DFT results

HSE12s predicts that a (001)-oriented surface of PtCu<sub>2</sub> in I4<sub>1</sub>/amd, tetragonal (22.3 Å film) has a work function of 5.26 eV. PET-OMAD-S (machine-learned potential) predicts that MgPb<sub>3</sub>Sn<sub>2</sub>Se<sub>6</sub> in P3m1, trigonal has a G<sub>Hill</sub> of 24.48 GPa, a Hill Young's modulus E<sub>H</sub> of 63.38 GPa, an elastic tensor component C<sub>11</sub> of 79.78 GPa, an elastic tensor component C<sub>12</sub> of 31.36 GPa, an elastic tensor component C<sub>13</sub> of 41.76 GPa and an elastic tensor component C<sub>33</sub> of 73.62 GPa. DFT (r2SCAN) gives Al substituting for In in wurtzite InAs in P63mc (1 in 18) a cell length a of 4.292 Å, a cell length c of 7.051 Å, an average distance from the dopant site to its 4 nearest neighbors of 2.490 Å and a ΔV/V (per-atom volumes) of -1.247 %. DFT (r2SCAN) gives Zr<sub>2</sub>Cu<sub>2</sub>GeSiP<sub>2</sub> in P-4m2, tetragonal a cell length a of 3.606 Å and a cell length c of 9.504 Å. DD-RSH-CAM+SOC predicts that CuAlSeTe in Cc, monoclinic has a calculated largest energy gap near the Fermi level of 2.480 eV and a calculated E<sub>LUMO</sub> − E<sub>HOMO</sub> of 2.480 eV. HISS gives a (010)-oriented surface of SrTeO<sub>4</sub> in P2/c, monoclinic (12.1 Å film) a calculated band-gap energy of 4.82 eV. r2SCAN+D3(BJ) predicts that a (100)-oriented surface of GaAl<sub>2</sub>N<sub>3</sub> in I-4m2, tetragonal (7.8 Å film) has an E<sub>vac</sub> − E<sub>VBM</sub> of 5.66 eV. EV93 predicts that a (10-10) film of Mn2AlO6 (about 8 Å thick (on the ordered crystal's own axes), with Zn for the outermost Mn) (remark: doubtful) has a work function of 5.73 eV. HISS gives a (11-20)-oriented surface of ordered In<sub>0.5</sub>Ga<sub>0.5</sub>F<sub>3</sub> in R-3, rhombohedral (5.2 Å film) a calculated band-gap energy of 7.28 eV. r2SCAN+rVV10 gives the Ru<sub>Rh</sub> defect in RhCo<sub>4</sub> in P-6m2, hexagonal (25% Ru) an average DOS within approximately ±0.4 eV of the Fermi level of 0.873 states/eV per atom, a degree of spin polarisation around E<sub>F</sub> of -51.85 %, a net magnetic moment of the simulation cell (spin only) of 31.09 Bohr magnetons and a highest spin moment of any atom of 2.098 Bohr magnetons. r2SCAN+SOC predicts that Ba2Mg6In in C2/m has an average DOS within approximately ±0.4 eV of the Fermi level of 0.572 states/eV per atom. r2SCAN+D3(BJ) gives the neutral Sb<sub>S</sub> defect (6-fold site) in InSbSTe<sub>2</sub> in P1, triclinic (30-atom cell) a calculated largest energy gap near the Fermi level of 0.211 eV and a calculated E<sub>LUMO</sub> − E<sub>HOMO</sub> of 0.000 eV.